* copper platinum antimonide CuPtSb [F-43m]: PBE bulk elastic modulus 116 GPa
* Pd3Ru2NiSi3 [Pm]: SevenNet-l3i5 (machine-learned potential) bulk elastic modulus 217 GPa
* tungsten gallium selenide W4GaSe8 [F-43m]: SevenNet-l3i5 (machine-learned potential) bulk elastic modulus 81 GPa
* aluminum molybdenum nitride AlMoN2 [P-3m1]: PET-OMat-S (machine-learned potential) bulk elastic modulus 289 GPa